First-principles data

crystal; space group; system; functional; remark; ionization energy [eV]
Rb2AgBiCl6; I4/m; (100) surface, 14.6 Å film; DFT-PBEsol; -; 5.76
In₃PAs₂(100) surface; I4̄m2, no. 119; 8.5 Å film; hybrid DFT (HSE06); -; 5.38
LaCN2F; P21/m; (110) surface, 12.6 Å film; SCAN+rVV10; -; 5.54
InSb₂Se(010) surface; P1̄, no. 2; 13.9 Å film; DFT (r2SCAN); -; 4.92
BiRhO₃(001) surface; Pnma, no. 62; 8.0 Å film; DFT (r2SCAN); -; 4.18
Hf₃N₄(112̄0) surface; R3̄m, no. 166; 8.5 Å film; DFT (r2SCAN); -; 3.42
Zn₂SiO₄(101) surface; I4̄2m, no. 121; 8.1 Å film; SCAN; -; 7.32
CsZnInP₂(010) surface; C2/m, no. 12; 4.2 Å film; HISS; -; 4.48
CsNa₂F₃(010) surface; Immm, no. 71; 4.6 Å film; HSE12s; -; 8.20
InAl4P2As3; Imm2; (100) surface, 6.0 Å film; optB86b-vdW; -; 5.22
MgPb₂Se₃(101̄0) surface; P3̄m1, no. 164; 3.6 Å film; WC; -; 4.60
GaAlAsSb(010) surface; Pmc2₁, no. 26; 14.4 Å film; WC; -; 4.52
PtSnMoS₆; P312, no. 149; two-dimensional crystal, 2 layers; rVV10; doubtful: the cells may differ in a second way, such as a distortion that only some of them made, so their differences needn't come from the stated change; 5.95
trigonal Na3InCl6; P-31c; (0001) surface, 18.5 Å film; hybrid DFT (HSE06); -; 9.21
ordered Si₀.₅Ge₀.₅(100) surface; Pmma, no. 51; 7.8 Å film, hydrogen-capped; SCAN+rVV10; -; 4.71
Ga₂Si₂O₇(010) surface; P2₁/c, no. 14; 14.1 Å film; r2SCAN+D3(BJ); -; 8.13